DFT results

chalcopyrite cadmium germanium arsenide
functional: HSE06 hybrid DFT
net spin moment: 0.0 Bohr magnetons per atom

monoclinic Ca$_{2}$S$_{5}$Sb$_{2}$ in P2$_{1}$/c, no. 14
functional: r2SCAN+rVV10
net spin moment: 0.0 Bohr magnetons per atom

CdInSbTe in R3m
functional: r2SCAN meta-GGA
net spin moment: 0.0 Bohr magnetons per atom

rhombohedral As$_{4}$Ga$_{4}$HgS in R3m, no. 160
functional: HSE06 hybrid DFT
net spin moment: 0.0 Bohr magnetons per atom

paraelectric SbSI in Pnma
functional: r2SCAN+D4
net spin moment: 0.0 Bohr magnetons per atom

NaPd2Te3 in R-3m
functional: r2SCAN meta-GGA
net spin moment: 0.0 Bohr magnetons per atom

orthorhombic In$_{3}$Nb$_{13}$ in Amm2, no. 38
functional: r2SCAN meta-GGA
net spin moment: 0.0 Bohr magnetons per atom

hexagonal Ga2S3 in P61
functional: r2SCAN meta-GGA
net spin moment: 0.0 Bohr magnetons per atom

trigonal Ag$_{2}$GaInO$_{4}$ in P$\bar{3}$m1, no. 164
functional: r2SCAN meta-GGA
net spin moment: 0.0 Bohr magnetons per atom

Ru₂HoSi₂ in I4/mmm
functional: r2SCAN meta-GGA
remark: 4f moments left out
net spin moment: 0.0 Bohr magnetons per atom

hexagonal BaGaGe in P6$_{3}$/mmc, no. 194
functional: rev-vdW-DF2
net spin moment: 0.0 Bohr magnetons per atom

orthorhombic Ni$_{4}$Pa$_{3}$Si$_{4}$ in Immm, no. 71
functional: r2SCAN meta-GGA
net spin moment: 0.0 Bohr magnetons per atom